Simulation summary

With HSE06 hybrid DFT, we obtain for Co substituting for Fe in FeLaCN in P4/nmm (1 in 8) an electronic density of states near the Fermi level (within about 0.4 eV) of 0.103 states/eV per atom. With r2SCAN+SOC, we obtain for Pb substituting for Bi (next to 4 Se and 2 Te) in Bi3TeSe3 in P21/m (1 in 12) an electronic density of states near the Fermi level (within about 0.4 eV) of 0.262 states/eV per atom. Calculations on ScBiSe in P4/nmm with DFT (PBEsol) yield an electronic density of states near the Fermi level (within about 0.4 eV) of 0.487 states/eV per atom. With HSE03, we obtain for Ga2Pt2CaBa in P-3m1 an electronic density of states near the Fermi level (within about 0.4 eV) of 0.519 states/eV per atom. With v2-sregTM, we obtain for Al6IrSi2 in P31m (remark: doubtful) an electronic density of states near the Fermi level (within about 0.4 eV) of 0.263 states/eV per atom. With v2-sregTM, we obtain for Mg substituting for Sc (next to 12 Al, 1 Hf and 3 Sc) in Al8HfSc3 in R3m (1 in 12) an electronic density of states near the Fermi level (within about 0.4 eV) of 0.492 states/eV per atom. Calculations on Sr substituting for Ti (site 2 of 2) in D024 Pt3Ti in P63/mmc (1 in 12) with r2SCAN meta-GGA yield an electronic density of states near the Fermi level (within about 0.4 eV) of 0.458 states/eV per atom. Calculations on a neutral Y interstitial in Y2Ru3CoSi4 in P-4m2 (30-atom cell) with r2SCAN+rVV10 yield an electronic density of states near the Fermi level (within about 0.4 eV) of 0.416 states/eV per atom. Calculations on neutral interstitial Ag in BiAg4Ba2As3 in P-4m2 (30-atom cell) with r2SCAN+SOC yield an electronic density of states near the Fermi level (within about 0.4 eV) of 0.210 states/eV per atom. Calculations on Ga substituting for B in Ni4CaB in P6/mmm (1 in 6) with HISS yield an electronic density of states near the Fermi level (within about 0.4 eV) of 0.307 states/eV per atom. With DFT (PBEsol), we obtain for neutral Li on the Sb site in PdLi2Sb in F-43m (32-atom cell) an electronic density of states near the Fermi level (within about 0.4 eV) of 0.308 states/eV per atom. With r2SCAN meta-GGA, we obtain for a neutral C interstitial defect in Ni2RhHf in P4/mmm (32-atom cell) an electronic density of states near the Fermi level (within about 0.4 eV) of 0.581 states/eV per atom, a net spin magnetization integrated over the cell of 0.000 μ_B and a maximum local spin moment of 0.000 μ_B.